Computed values

TiCu [P4/nmm, #129], neutral V_Cu, (001) biaxial strain ε = -1.5%, 32-atom cell, Cu-rich limit by DFT (LDA) → defect formation enthalpy ΔHf 1.3 eV